| compound | symmetry | system | method | remark | common logarithm of the equilibrium Cl-to-host atom ratio in solid solution at 100 °C | common logarithm of the equilibrium Cl-to-host atom ratio in solid solution at 400 °C | common logarithm of the equilibrium Cl-to-host atom ratio in solid solution at 800 °C |
|---|---|---|---|---|---|---|---|
| MoN | Pnma | Cl_i center, Cl_N plus the kicked-out N atom, p_Cl2 = 1 bar, competing compounds not considered | PBEsol on rescaled r2SCAN geometries | not checked against measurements; the defect's cell may have distorted, which slightly raises its energy; the small cell strains the interstitial, raising its energy | -84.6 | -49.1 | -32.6 |
| IrSi | Pnma | Cl_i center, HCl and H2 partial pressures of 1 bar each, compound formation neglected | RPBE on rescaled r2SCAN geometries | not checked against measurements; the small cell strains the interstitial, raising its energy | -84.2 | -48.9 | -32.5 |
| WSi2 | I4/mmm | interstitial Cl, under 1 bar of Cl2, if no compound forms | PBEsol on rescaled r2SCAN geometries | not checked against measurements | -115.0 | -65.9 | -43.1 |
| MoP | P-6m2 | Cl_i center, HCl and H2 partial pressures of 1 bar each, compound formation neglected | PBEsol on rescaled r2SCAN geometries | not checked against measurements | -103.1 | -59.7 | -39.6 |
| Ni2Al3 | P-3m1 | interstitial Cl, under 1 bar each of HCl and H2, if no compound forms | PBEsol on rescaled r2SCAN geometries | not checked against measurements; the lowest interstitial has a host atom off its site, which may take a high barrier to reach; in the undisturbed crystal it would dissolve less, bind to vacancies much more strongly and perhaps move faster | -39.7 | -23.9 | -16.5 |
| TiB2 | P6/mmm | Cl_i center, HCl and H2 partial pressures of 1 bar each, compound formation neglected | RPBE on rescaled r2SCAN geometries | not checked against measurements | -178.1 | -101.3 | -65.6 |